{"compound": "benitoite-type TlGe3TaO9", "method": "r²SCAN", "remark": "signs depend on the cell's orientation", "Pockels tensor component r22 [pm/V]": -5.30}
{"compound": "Sr4Mn3O8Cl2", "space_group": "I4/mmm, No. 139", "system": "at 600 K", "method": "r2SCAN+U+rVV10", "single-grain lattice thermal conductivity κl (a axis, 100 nm grain) [W m-1 K-1]": 3.4, "κL ∥ b (within one 100 nm grain) [W m-1 K-1]": 3.4, "grain-interior phonon thermal conductivity parallel to c at 100 nm grain size [W m-1 K-1]": 0.97}
{"compound": "BaCo(SeO3)2", "space_group": "Pnma, No. 62", "method": "r2SCAN+U", "rms vibrational amplitude of Ba in the a direction at 298 K [Å]": 0.097, "root-mean-square displacement of barium atoms along b at 298 K [Å]": 0.099, "rms displacement of Ba along c at 298 K [Å]": 0.124, "rms vibrational amplitude of Co in the a direction at 298 K [Å]": 0.086, "root-mean-square displacement of cobalt atoms along b at 298 K [Å]": 0.083, "rms displacement of Co along c at 298 K [Å]": 0.094}
{"compound": "CuIn2PS2", "space_group": "I-4m2, No. 119", "system": "at 300 K", "method": "r²SCAN", "cubic force at classical thermal amplitudes (% of harmonic)": 21, "percent of heat-carrying phonon scattering due to four-phonon processes": 20, "wave-like tunneling share of κL in percent": 1}